Within r2SCAN, Nb2 Pd1 Ru1 (P4/mmm) is found to have an interband imaginary permittivity ε″ at 0.5 eV of 65, an interband imaginary permittivity ε″ at 0.75 eV of 64, an interband imaginary permittivity ε″ at 1 eV of 54, an interband imaginary permittivity ε″ at 1.25 eV of 42, an interband imaginary permittivity ε″ at 1.5 eV of 39 and an interband imaginary permittivity ε″ at 2 eV of 36.